First-principles data

According to HISS, Na substituting for Hf in monoclinic HfO₂ (total magnetic moment 2 μB for q = +1 and 1 μB for q = 0) (remark: the same atoms are lower as another defect; one vibration describes it poorly; such values missed their lab check) has an effective phonon energy (charge +1, along the +1/0 configuration coordinate) of 24 meV, a Huang Rhys factor (charge 0, from the geometry of charge +1) of 64, an effective phonon energy (charge 0, along the +1/0 configuration coordinate) of 23 meV and an emission width at 0 K (electron capture at charge +1) of 0.53 eV.